First-principles data

Compound & Space group & System & Method & Remark & Result \\
\hline
layered hexagonal (held flat) AlN with Zn on 16.7% of the cation sites and Hf on 16.7% of the cation sites & - & clamped to the wurtzite phase's (0001) plane at -1% biaxial strain, one quasi-random Al32Zn8Hf8N48 cell & r2SCAN+rVV10 & - & effective coordination number of Al 3.3; mean bond length of Al 1.817 Å; effective coordination number of Zn 3.2; mean bond length of Zn 1.913 Å; effective coordination number of Hf 4.1; mean bond length of Hf 2.015 Å \\
non-crystalline In–Ga–Zn oxide with [In]:[Ga]:[Zn] = 1:4:1 & - & Ga atom (bonded to 4 O; 3.75 Å from the defect) at interstitial H (charge -1; as a hydroxyl; nearest metals Ga at 2.4 Å, Zn at 2.5 Å, Ga at 2.8 Å, In at 2.8 Å and Zn at 3.0 Å) & DFT-r2SCAN & not checked against measurements; a learned potential made the glass; metals trap two of the electrons, and in HSE06 such forms are almost never as stable as charge +1; without the cell's charged background, about 0.2 eV higher per unit of positive charge; with the core hole its sign may differ & initial-state Ga 1s binding-energy shift (relative to its element's mean in the defect-free film) 0.17 eV; initial-state Ga 1s binding-energy shift (relative to the same atom without the defect) 0.01 eV \\
diamond cubic Si & Fd-3m & Ge on Si's site next to Te on Si's site, charge +1, spin 1/2, about C3v symmetry, nucleus: Si with 4 Si at 2.35 to 2.36 Å, 3.61 Å from the atom with the most spin, mean of 3 alike & DD-PBE0 on HSE06 geometries & probably depends on the cell's size; sensitive to the k-mesh & net spin on the atom (in its Voronoi cell) 0.008 electrons \\
TiCl$_{4}$(NH$_{3}$)(g) dissociating to TiCl$_{4}$(g) and NH$_{3}$(g) & - & - & CCSD(T)//ωB97X-D3(BJ) & not checked against measurements; some of this molecule's thresholds have a large triples correction & bond dissociation energy at 0 K 0.66 eV \\
the gas-phase oxidative addition Ir(EtCp)(CO) + CH3OH → IrH(CH3O)(EtCp)(CO) & - & - & PBE0-D3(BJ)//ωB97X-D3(BJ) & the same calculation in ωB97M-V missed its lab check on activation energies; strong spin-orbit coupling is left out & activation enthalpy at 298 K (from separated reactants, singlet path) -42.7 kJ/mol \\
bare β-Ga2O3(010) & - & band of the Ga-O stretch of O bonded to Ga and Mo (one mode per cell) at the reacting site after the step MoO2Cl2 → MoO2Cl* + Cl*, 1.4 nm² cell & rev-vdW-DF2 & such values missed their lab check in r2SCAN+rVV10; other bonds also changed, which the equation doesn't show; the product may have lower forms & harmonic wavenumber 472 cm-1 \\
(101) surface of α-cristobalite SiO$_{2}$ with 4.9 Q³ silanols/nm² & - & band of the antisymmetric C-H stretch of CH3 bonded to N (the lower in wavenumber of 2 such; 5 modes per cell) at the reacting site after the step La-O-H* + Hf(NMe2)4 → La-O-Hf(NMe2)3* + HNMe2 (earlier: LaCp3 binds at O-H and loses Cp as CpH, then H2O replaces the grafted group's Cp with OH, releasing CpH (twice)), 1.6 nm² supercell & r2SCAN+rVV10 & such values missed their lab check in r2SCAN+rVV10; other bonds also changed, which the equation doesn't show; the product may have lower forms & harmonic wavenumber of the band's lowest mode 2957 cm-1; harmonic wavenumber of the band's highest mode 2983 cm-1 \\
(2×1) phase of H-covered Ge(001) & - & reaction SnCl2(g) + H* → SnHCl2* (insertion in a surface bond) at a surface Ge atom, surface cell area 2.56 nm² & r2SCAN+rVV10 & - & length of the new Sn-Ge bond in the product 2.60 Å; length of the new Sn-H bond in the product 1.71 Å \\
AlNi & Pm$\bar{3}$m, #221 & stretched along [100] with all other stress components relaxed to a constant 8 GPa hydrostatic pressure, stress and strain in excess of their hydrostatic values & DFT-r2SCAN & past the first instability in r2SCAN & distance between the Ni-Ni neighbours that the load stretches most (at 37.5% tensile strain) 3.880 Å \\
monoclinic (P21/c) Hf0.5Zr0.5O2 with Ga on 12.5% of the cation sites and compensating vacancies on 3.12% of the O sites & - & clamped to the polar phase's (111) plane at 0% biaxial strain, in its own lowest orientation, one quasi-random Hf14Zr14Ga4O62 cell & DFT-PBEsol & not checked against measurements; the monoclinic phase is strongly distorted & energy relative to the polar Pca21 film 17.3 meV per formula unit \\
interstitially incorporated Cd in amorphous Si$_{3}$N$_{4}$ & - & q = +2, midgap Fermi level, mean over the most stable site in each supercell & HSE06 on r2SCAN geometries & not checked against measurements; a learned potential made the glass; the guest binds to a flaw of the glass in some cells & solution energy (against a free Cd atom) 0.86 eV \\
near-interfacial oxygen vacancy in the SiO$_{2}$/Si(110) system & - & 2.6 Å into the amorphous SiO2 from interface 1, total charge 0, reaction: Si-Si + H2 → Si-H + H-Si & r2SCAN + transition-state theory with a kT/h prefactor & one path at one site in one model; may include a change elsewhere in the stack; not checked against measurements & log10 of the zero-point-corrected forward rate per second (at 125 °C) -14.7; log10 of the zero-point-corrected forward rate per second (at 400 °C) -3.2; log10 of the zero-point-corrected reverse rate per second (at 125 °C) -22.7; log10 of the zero-point-corrected reverse rate per second (at 400 °C) -7.9 \\
gas-phase dissociation CoH(cod) → Co(cod) + H & - & cod: 1,5-cyclooctadiene & B2GP-PLYP-D3(BJ)//ωB97X-D3(BJ) & not checked against measurements; a ground state's spin is unsure; spin-contaminated; an electronic state is unsure & bond dissociation energy at 0 K 2.46 eV \\
interstitially incorporated Mg in amorphous Zr$_{41}$Si$_{11}$N$_{48}$ & - & relaxation started from the biggest holes in the network, averaged over sites & RPBE on r2SCAN geometries & not checked against measurements; a learned potential made the glass; the glass settled further at some sites & solution energy (against bulk Mg) 0.35 eV \\
HfZrO4 & P-1 & Zn on Hf's site, an ordered alloy & DFT-r2SCAN & this charge state isn't settled & distance from the Zn atom to its nearest neighbour, O (charge +1) 2.00 Å; displacement of the Zn atom from the lattice site (charge +1) 0.53 Å \\
bare (110)-oriented Mo & - & band of the antisymmetric Mo-O stretch of OH bonded to three Mo (one mode per cell) at the reacting site after the step H2O → OH* + H* (H2O dissociates at a bond to H), 1.1 nm² supercell & r2SCAN+rVV10 & not checked against measurements; the product may have lower forms & infrared intensity (per cell, field normal to the surface) 0.1 km/mol \\
amorphous In-Ga-Zn oxide (In:Ga:Zn = 2:3:1) & - & O atom (bonded to 2 Ga and 2 Zn; 3.90 Å from the defect) at interstitial H (charge -1; as H on metal; nearest metals In at 1.8 Å, Zn at 1.9 Å, Ga at 2.3 Å, In at 2.6 Å and In at 3.5 Å) & LAK on r2SCAN geometries & such values missed their lab check; a learned potential made the glass; usually not the lowest form at this charge; includes a lasting rearrangement of the glass & quadrupole coupling C_Q of ¹⁷O 3.34 MHz \\
near-interface O vacancy with added NH, for a-SiO$_{2}$ on a-InGaZnO$_{4}$ & - & 1.3 Å into the a-InGaZnO$_{4}$ from interface 1 & DFT-HSE06 & one site in one model; one charge is only metastable; the glass itself may hold the carrier; the passivant doesn't stay bonded at the defect; the defect moves or rebonds away from this site; includes a wider rearrangement of the stack; an unsure charge correction; this method missed its lab check & transition level above valence band of amorphous InGaZnO4 (+5/+4) 2.89 eV \\
hydroxylated anatase TiO2(001), with 4.7 terminal OH per nm² & - & surface Ti atom (bonded to 5 O, and to F of the adsorbate; 1.6 Å below the adsorbate-free surface's top heavy atom; one of 2 alike) beside reacted XeF2 (split into Xe (with no bond to the surface) and 2 × F (on Ti)), coverage 0.78 per nm² & PBEsol ΔSCF on r2SCAN+rVV10 geometries & its lab check passed, but had no case like this; the real surface's full reconstruction is left out; its calibration, in a metal, may not carry over; other products may be lower; less sure for a transition metal in a compound & core-level Ti 2p3/2 binding energy (from the vacuum level of the adsorbate-free surface, calibrated to one measured line) 463.06 eV \\
amorphous hydrogenated silicon-rich nitride (SiN:H) with 13 atomic percent hydrogen (simulation cell Si$_{52}$N$_{56}$H$_{16}$) & - & reaction Si-H + HCl → Si-Cl + H2 of one molecule with one Si-H bond, one representative 1.48 Å bond, attacked Si coordinated by 1 H and 3 N, leaving H by 1 Si & r2SCAN+rVV10 & not checked against measurements; the glass is a bond-switching model & energy of the molecule beside the bond before it reacts (relative to the free gas and the empty glass) -0.46 eV \\
adsorbate-free 4H-SiC(11$\bar{2}$0) surface & - & C atom (in CH3In; bonded to 3 H and In) of reacted InMe3 (split into CH3In (on C and Si), CH3 (on Si) and CH3 (on C)), surface concentration Γ = 0.93 nm⁻² & r2SCAN+rVV10 & other products may be lower & bond length C-H 1.09 Å; bond length C-In 2.15 Å; height above the adsorbate-free surface's top heavy atom 3.4 Å \\
reaction Hf(CH3)(NH2)Cp2* + H* → Hf(NH2)Cp2* + CH4* on Hf/N-terminated HfN(100) & - & - & RPBE//rev-vdW-DF2 & - & activation barrier from the separately adsorbed reactants 1.28 eV \\
a-In-Ga-O (cation ratio In:Ga = 1:2) & - & In atom (neighbours O at 2.16, 2.17, 2.22, 2.22, 2.26 and 2.28 Å; nearest metal Ga at 3.10 Å; 5.88 Å from the defect) at an O vacancy holding one H (charge 0; as H on metal; the missing O was bonded to 4 In; nearest metals In at 2.0 Å, In at 2.3 Å, In at 2.4 Å, Ga at 3.4 Å and Ga at 3.6 Å) & DFT-r2SCAN & not checked against measurements; a learned potential made the glass; it may ionize in a larger cell; this method's Ga and In couplings were 30 to 70% too small in two measured radicals; the isotropic part lacks core polarization; this form is never the stable one in HSE06 & isotropic ¹¹⁵In hyperfine coupling 266 MHz; principal ¹¹⁵In hyperfine value (smallest in size) 265 MHz; principal ¹¹⁵In hyperfine value (middle in size) 265 MHz; principal ¹¹⁵In hyperfine value (largest in size) 267 MHz \\
reaction SiH2I2* → SiH2I* + I* on Si-terminated CoSi2(111) precovered with 2.7 Me-amd per nm² & - & 1.49 nm² cell, Me-amd: N,N'-dimethylacetamidinate & rev-vdW-DF2 & not checked against measurements; the layer rearranges into a lower form than its reference; an adsorbed state may be short-lived; the layer has a lower arrangement that the search missed & reaction energy (each species adsorbed separately) -1.61 eV \\